compound	space group	method	result
Cs3As9P2	Pbcn	r2SCAN+rVV10	density 3.94 g/cm³; energy above competing phases 34 meV/atom; cohesive energy 2.99 eV/atom
SbSe	Cmce	r2SCAN+rVV10	formation energy -0.23 eV/atom